At the PET-OMAD-S (machine-learned potential) level, Sn2SiC3 [No. 44] shows an orientation-averaged phonon thermal conductivity at 300 K of 85.59 W m-1 K-1 and a direction-averaged lattice contribution to the thermal conductivity at 300 K with every element isotopically pure of 128.6 W m-1 K-1.
At the GGA-PBEsol level, TiRh4 [I4/mmm] shows a min. optical phonon freq. at Γ (imag. as negative) of 73.29 cm-1.
According to GGA-PBEsol, CuCNO [No. 186] (remark: doubtful) has a directionally averaged hole effective mass (harmonic mean) of 2.027 m0.
According to r2SCAN+SOC, Pd2CdZn6 [No. 189] has a V/N of 15.1 Å³/atom.
According to HSE, CaHfSiO5 [No. 15] has a calculated bandgap of 6.75 eV.
At the GGA-PBEsol level, CuInSi2O6 [No. 155] shows a mean density of states in a window of roughly ±0.4 eV centred on E_F of 0.568 states/eV per atom, a Voigt–Reuss–Hill shear modulus of 96.16 GPa, a Young's modulus E in the Hill approximation of 255.1 GPa, a frequency of the highest optical mode at Γ in the computed cell of 803.7 cm-1, a ν_H of 0.326 and a longitudinal wave speed c_L in a polycrystal of 7.730 km/s.
According to HSE, VNi [No. 123] has a heat of formation of -0.11 eV/atom.
At the GGA-PBEsol level, BeZn3S2Te2 [Amm2] shows a transverse wave speed c_T in a polycrystalline solid of 2.506 km/s and a Debye characteristic temperature from elastic data of 297.4 K.
At the r²SCAN level, Mg3ZnGe2O8 [No. 166] shows a frequency of the highest optical mode at Γ in the computed cell of 768.0 cm-1 and a mixing enthalpy with respect to Fd-3m Mg2GeO4 and Fd-3m Zn2GeO4 of -2.740 meV atom⁻¹.
According to PBEsol+D4+SOC, Na2ThP2 [No. 164] has a heat of formation of -0.79 eV/atom.
According to PBEsol+D3, AgTeF6 [No. 225] (+2.4% (111) biaxial strain) has a calculated bandgap of 0.00 eV.
According to r²SCAN, MoHf2C3 [No. 156] has a V/N of 14.7 Å³/atom.
At the r2SCAN+rVV10 level, LaAlIn2O6 [R-3] shows a calculated E_g^dir of 3.165 eV.
According to rev-vdW-DF2, YSc3Al4Sn4 [Cm] (remark: doubtful: it includes the strain energy of another functional's geometry) has a heat of formation of -0.41 eV/atom.
According to HSE, Ta2CoAl3 [No. 166] has a mean density of states in a window of roughly ±0.2 eV centred on E_F of 0.549 states/eV per atom, a Voigt–Reuss–Hill shear modulus of 112.2 GPa, a Young's modulus E in the Hill approximation of 281.0 GPa, a C11 of 318.3 GPa, a C12 of 123.3 GPa and a C13 of 110.2 GPa.
At the PET-OMat-S (machine-learned potential) level, Be2ZnSe3 [No. 9] (+3.6% (001) biaxial strain) shows a V/N of 20.4 Å³/atom.